At the r²SCAN level, tetragonal CrW<sub>2</sub>NbN<sub>2</sub> (P4mm) shows a density of 12.96 g/cm3, a mean nearest-neighbour distance of 2.111 Å, a lattice parameter a of 3.024 Å, a c of 7.571 Å and an average Nb-site bond length (5 nearest neighbors) of 2.188 Å.

According to r²SCAN, tetragonal PdZr<sub>2</sub>Si<sub>2</sub> (P4/mbm) has a density of 6.762 g/cm3, a mean nearest-neighbour distance of 2.539 Å, a lattice parameter a of 6.467 Å, a c of 4.053 Å and a minimum pair distance r<sub>min</sub> around Pd sites of 2.540 Å.

According to HSE06, rock-salt YN (Fm-3m) (ε_[001] = -0.75%, uniaxial) has a density of 5.901 g/cm3, a mean nearest-neighbour distance of 2.423 Å, a shortest center-to-vertex distance in the N coordination polyhedron of 2.423 Å, a largest N–ligand distance in the first coordination shell of 2.445 Å and an average lateral strain of 0.162 %. As measured, unstrained YN (Fm-3m) has a density of 5.89 g/cm³ (X-ray density).

At the r²SCAN level, Hf3TiBi2As2 (P-3m1) (P-3m1 order with 0% unlike pairs) shows a density of 10.96 g/cm3, a mean nearest-neighbour distance of 2.713 Å, a lattice parameter a of 3.903 Å and a c of 26.43 Å.